- Y$_{4}$Sb$_{2}$S$_{3}$ (P$\bar{4}$3m, cubic): PET-OMat-S+D3(BJ) (machine-learned potential) volume per atom 32.9 Å³ per atom
- L12 ScPt$_{3}$: GGA-PBE average DOS within approximately ±0.2 eV of the Fermi level 0.718 states/eV per atom, mean Fermi velocity ⟨v$_{F}$⟩ 3.797 10⁵ m/s, isotropic shear modulus μ (Hill approximation) 92.87 GPa, Young's modulus (Voigt–Reuss–Hill average) 241.0 GPa, C$_{11}$ 289.0 GPa, C$_{12}$ 153.1 GPa
- Mo$_{6}$PtAl (Pm$\bar{3}$, cubic): SevenNet-0 (machine-learned potential) longitudinal sound speed in the polycrystalline material 5.914 km s⁻¹, S-wave velocity of the polycrystalline material 2.845 km s⁻¹, Debye temperature from elastic constants 380.9 K
- Fe$_{7}$Pt (Cmmm, orthorhombic): EAM (force field) (remark: without LO-TO splitting) maximum zone-center phonon frequency (no LO-TO splitting) 326 cm^-1
- MnCoNi$_{2}$ (Pmmm, orthorhombic), -1% [100] uniaxial strain: MEAM (force field) volume per atom 11.3 Å³ per atom
- CdAlInTe$_{4}$ (I$\bar{4}$, tetragonal), pressure: 1 GPa: GGA-PBEsol ΔV/V -3.122 %
- HfTiN2Cl2, sheet: GGA-PBE (remark: doubtful) ionisation energy 7.04 eV
- AgCuCl$_{2}$ (P3m1, trigonal): SevenNet-l3i5+D3(BJ) (machine-learned potential) volume per atom 21.8 Å³ per atom